DFT results

PBEsol on HSE06 geometries gives the oxygen-aluminum pair (O_i–Al_Si) in 4H-silicon carbide (4H polytype, charge 0, spin 1/2, on the quasi-cubic site of Si, about Cs symmetry, nucleus: Si with 1 O at 1.67 Å and 3 C at 1.83 to 1.85 Å, 2.63 Å from the atom with the most spin) a Voronoi spin population of the atom of 0.015 electrons.
r2SCAN on HSE06 geometries predicts that a zinc-vacancy complex (V_Si–Zn_Si) in silicon (charge -1, spin 1/2, about Cs symmetry, nucleus: Si with 4 Si at 2.36 to 2.38 Å, 4.01 Å from the atom with the most spin) has a Voronoi spin population of the atom of 0.015 electrons.
HSE predicts that a cobalt-on-hafnium substitution (Co_Hf) in baddeleyite-type hafnium oxide (charge -1, spin 2, about C1 symmetry, nucleus: Co with 5 O at 1.92 to 2.26 Å, part of the defect and with the most spin) has a Voronoi spin population of the atom of 3.199 electrons, a Ns↑ − Ns↓ in the atom's PAW sphere of 0.001 electrons, a net p-electron spin within the atom's projector augmented-wave sphere of 0.018 electrons and an integrated d spin density inside the atomic PAW sphere of 3.147 electrons.